short-circuited Ru/wz-AlN/Ru heterostructure with all layers (0001)-oriented, 8 cation planes thick, hcp Ru strained to fit the film, abrupt single-domain model, with 1/3 N removed for each outermost cation at its top interface, polarized toward the top interface | LDA on r²SCAN+rVV10 geometries (remark: not checked against measurements; a band edge may be pinned at the Fermi level) | out-of-plane electric field in the film (negative when opposite to the polarization): -12.9 MV/cm
SiGe (F-43m) at 6.25% Zn occupancy of the Ge site (1.5×10²¹ Zn atoms per cm³), non-SOC calculation, ordered alloy host at its undoped r2SCAN lattice constants, periodic neutral impurity array | r²SCAN (remark: not checked against measurements) | E_c(L) − E_CBM in the undoped host: 0.421 eV | change in L-valley energy upon doping, measured from the conduction band edge: 0.039 eV